First-principles data

compound  system  functional  remark  ⁶⁷Zn NMR quadrupolar coupling parameter C_Q [MHz]
amorphous In-Ga-Zn oxide (In:Ga:Zn = 1:1:4)  Zn atom (bonded to 4 O; 3.47 Å from the defect) at an O vacancy (charge +2; the missing O was bonded to 1 In, 1 Ga and 1 Zn; nearest metals In at 2.2 Å, Zn at 2.3 Å, Ga at 2.8 Å, Zn at 3.1 Å and Zn at 3.4 Å)  LAK on r2SCAN geometries  such values missed their lab check; a learned potential made the glass  25.7
In-Ga-Zn oxide (amorphous, 4:2:3 metal atomic ratio)  Zn atom (bonded to 4 O at 1.94 to 2.14 Å), defect-free, quenched sample 4  HSE06 on r2SCAN geometries  such values missed their lab check; a learned potential made the glass  25.0